Calculated properties

Ti5Ge [Cmmm, #65] by DFT-r2SCAN => resistivity ρ at 300 K 71.3 uOhm cm